When Mo((CH3)3CN)Cl2 adsorbed on Mo(110) is calculated with rev-vdW-DF2 (remark: a bond is so stretched that an adsorbate may be little more than its pieces; some starts fell apart, so it may be short-lived), the d(C–N) in the adsorbate is 1.53 Å and the d(Mo–Cl) in the adsorbate is 2.45 Å.
When Hf(N(CH3)2) adsorbed on Si-terminated HfSi(210) (axes b < c < a) is calculated with rev-vdW-DF2, the d(C–N) in the adsorbate is 1.46 Å and the d(Hf–H) in the adsorbate is 2.30 Å.
We ran rev-vdW-DF2 on Mo(CH3NCH2) adspecies on the Si termination of Mo5Si3(110) and found that its d(C–N) in the adsorbate is 1.47 Å.
When CH2CN on Al/Co-terminated CoAl(110) is calculated with rev-vdW-DF2, the d(C–N) in the adsorbate is 1.34 Å.
We ran rev-vdW-DF2 on Zn(C2H5)(dmap) adsorbed on Ni(111) (dmap: 1-dimethylamino-2-propoxide) and found that its d(C–N) in the adsorbate is 1.48 Å.
We ran rev-vdW-DF2 on SiBr3N(CH3)2 on the Si-terminated C49-TiSi2(021) surface (a < c < b) and found that its d(C–N) in the adsorbate is 1.47 Å, its d(N–Si) in the adsorbate is 1.73 Å and its max. Si-Br bond length (adsorbate) is 2.23 Å.
When SiF3N(CH3)2 adsorbed on Si-terminated TaSi2(10-12) is calculated with rev-vdW-DF2, the d(C–N) in the adsorbate is 1.48 Å, the d(N–Si) in the adsorbate is 1.73 Å and the max. Si-F bond length (adsorbate) is 1.59 Å.
When Al(N(CH3)2)(EtCp) adsorbed on Al-terminated RuAl(100) is calculated with rev-vdW-DF2, the d(C–N) in the adsorbate is 1.47 Å.